Calculated properties

According to DFT-PBE, TaNbN2 [P3m1, trigonal] has a V/N of 13 Å^3/atom. According to DFT-PBEsol, BaCaHfZrO6 [Pmmm, orthorhombic] has a V/N of 14 Å^3/atom.